Simulation summary

compound	case	method	remark	transition level above valence band of 4H-SiC (+2/+1) [eV]	transition level below conduction band of 4H-SiC (+2/+1) [eV]	transition level above valence band of amorphous SiO2 (+2/+1) [eV]	transition level below conduction band of amorphous SiO2 (+2/+1) [eV]
O-site vacancy near the SiO2 (nitrided)/SiC (4H, polar faces) interface	4.3 Å inside amorphous SiO2 from interface 2 between nitrided SiO2 and the (000-1) C face of 4H-SiC, 2-fold Si-coordinated site	HSE06	one site in one model; a metastable level; not converged with the cell's size; this method missed its lab check	1.00	2.14	3.31	4.17